{"formula": "MgCN2", "sg": "R-3m", "case": "+3% uniaxial deformation along [0001]", "xc": "PBEsol", "remark": "doubtful", "phonon thermal conductivity along the c-axis at room temperature [W/(m K)]": 28.89}
{"formula": "V3IrGeSi3", "sg": "R3", "xc": "PET-OMat-S (machine-learned potential)", "volume per atom [Å3/atom]": 14}